Calculated properties

Within DFT-r2SCAN, BaLa$_{2}$(TeO$_{6}$)(O$_{2}$) (P-1, triclinic) is found to have a vibrational free energy (50 K) of 58 meV/atom, a vibrational free energy (100 K) of 55 meV/atom, a vibrational free energy (200 K) of 42 meV/atom, a vibrational free energy (298 K) of 20 meV/atom, a vibrational free energy (600 K) of -82 meV/atom and a vibrational free energy (1000 K) of -275 meV/atom.

FeVF$_{6}$ (R-3, rhombohedral) was studied in r2SCAN+U, where its vibrational free energy (50 K) equals 55 meV/atom, its vibrational free energy (100 K) equals 53 meV/atom, its vibrational free energy (200 K) equals 43 meV/atom, its vibrational free energy (298 K) equals 24 meV/atom, its vibrational free energy (600 K) equals -72 meV/atom and its vibrational free energy (1000 K) equals -256 meV/atom.

K$_{2}$Na(CO$_{3}$)(HCO$_{3}$)·2H$_{2}$O (Pnma, orthorhombic) was studied in r2SCAN+rVV10, where its vibrational free energy (50 K) equals 149 meV/atom, its vibrational free energy (100 K) equals 147 meV/atom, its vibrational free energy (200 K) equals 137 meV/atom, its vibrational free energy (298 K) equals 121 meV/atom, its vibrational free energy (600 K) equals 45 meV/atom and its vibrational free energy (1000 K) equals -99 meV/atom.

Ni$_{2}$AuSn$_{4}$ (R-3m, rhombohedral) was studied in DFT-r2SCAN, where its vibrational free energy (50 K) equals 23 meV/atom, its vibrational free energy (100 K) equals 18 meV/atom, its vibrational free energy (200 K) equals -6 meV/atom, its vibrational free energy (298 K) equals -42 meV/atom, its vibrational free energy (600 K) equals -195 meV/atom and its vibrational free energy (1000 K) equals -458 meV/atom.

Ba$_{2}$LuFeO$_{6}$ (Fm-3m, cubic) was studied in r2SCAN+U, where its vibrational free energy (50 K) equals 54 meV/atom, its vibrational free energy (100 K) equals 52 meV/atom, its vibrational free energy (200 K) equals 41 meV/atom, its vibrational free energy (298 K) equals 21 meV/atom, its vibrational free energy (600 K) equals -78 meV/atom and its vibrational free energy (1000 K) equals -267 meV/atom.

TiFeRuGe (F-43m, cubic) was studied in DFT-r2SCAN, where its vibrational free energy (50 K) equals 42 meV/atom, its vibrational free energy (100 K) equals 40 meV/atom, its vibrational free energy (200 K) equals 29 meV/atom, its vibrational free energy (298 K) equals 7 meV/atom, its vibrational free energy (600 K) equals -100 meV/atom and its vibrational free energy (1000 K) equals -300 meV/atom.

Within DFT-r2SCAN, MoFeGe (F-43m, cubic) is found to have a vibrational free energy (50 K) of 43 meV/atom, a vibrational free energy (100 K) of 41 meV/atom, a vibrational free energy (200 K) of 30 meV/atom, a vibrational free energy (298 K) of 8 meV/atom, a vibrational free energy (600 K) of -99 meV/atom and a vibrational free energy (1000 K) of -299 meV/atom.

Within DFT-r2SCAN, Ca$_{2}$V$_{2}$O$_{7}$ (P-1, triclinic) is found to have a vibrational free energy (50 K) of 71 meV/atom, a vibrational free energy (100 K) of 70 meV/atom, a vibrational free energy (200 K) of 61 meV/atom, a vibrational free energy (298 K) of 45 meV/atom, a vibrational free energy (600 K) of -41 meV/atom and a vibrational free energy (1000 K) of -208 meV/atom.

Na$_{2}$Mo$_{2}$O$_{7}$ (Cmce, orthorhombic) was studied in DFT-r2SCAN, where its vibrational free energy (50 K) equals 67 meV/atom, its vibrational free energy (100 K) equals 65 meV/atom, its vibrational free energy (200 K) equals 54 meV/atom, its vibrational free energy (298 K) equals 34 meV/atom, its vibrational free energy (600 K) equals -60 meV/atom and its vibrational free energy (1000 K) equals -241 meV/atom.

PbSb2O6-type SrSb$_{2}$O$_{6}$ was studied in DFT-r2SCAN, where its vibrational free energy (50 K) equals 70 meV/atom, its vibrational free energy (100 K) equals 68 meV/atom, its vibrational free energy (200 K) equals 59 meV/atom, its vibrational free energy (298 K) equals 43 meV/atom, its vibrational free energy (600 K) equals -42 meV/atom and its vibrational free energy (1000 K) equals -210 meV/atom.

Within DFT-r2SCAN, VFeP (Pnma, orthorhombic) is found to have a vibrational free energy (50 K) of 55 meV/atom, a vibrational free energy (100 K) of 54 meV/atom, a vibrational free energy (200 K) of 45 meV/atom, a vibrational free energy (298 K) of 29 meV/atom, a vibrational free energy (600 K) of -62 meV/atom and a vibrational free energy (1000 K) of -239 meV/atom.

Within r2SCAN+rVV10, LaRhTe (F-43m, cubic) is found to have a vibrational free energy (50 K) of 19 meV/atom, a vibrational free energy (100 K) of 12 meV/atom, a vibrational free energy (200 K) of -16 meV/atom, a vibrational free energy (298 K) of -56 meV/atom, a vibrational free energy (600 K) of -223 meV/atom and a vibrational free energy (1000 K) of -505 meV/atom.